Computed values

## a-SiO2 with a surface OH coverage of 4.1 per nm², reaction [C6H5O]* + Ru(EtCp)2 → EtCp* + [C6H5O]Ru(EtCp) (Ru(EtCp)2 = bis(ethylcyclopentadienyl)ruthenium) at a full inhibitor layer of phenol (bound by phenol + OH* → C6H5O* + H2O; 4.1 per nm²), less one molecule per cell,, surface cell area 1.45 nm²
HSE06-D3(BJ)//r2SCAN+rVV10 results
remark: not checked against measurements; from a constrained structure, not a true saddle; one patch of a glass that a learned potential made; the slab has a lower form
ETS − E(separated reactants): 4.03 eV
activation barrier from the adsorbed state: 4.96 eV

## bare (110) face of tungsten, reaction HfCp2Me2 → Hf(C5H5)2Me* + Me* (HfCp2Me2 = bis(cyclopentadienyl)dimethylhafnium) at a full inhibitor layer of aniline (bound by aniline → C6H6N* + ½ H2; 2.7 per nm²), less one molecule per cell,, surface cell area 1.48 nm²
optB88-vdW//r2SCAN+rVV10 results
remark: not checked against measurements; a lower path may exist
ETS − E(separated reactants): -0.05 eV
activation barrier from the adsorbed state: 1.09 eV